First-principles data

crystal  space group  case  theory  strain energy per atom [meV per atom]  mean biaxial stress (tension positive) [GPa]
HfSSe  P3m1  +3% biaxial strain in the (0001) plane  rev-vdW-DF2  18.91  4.084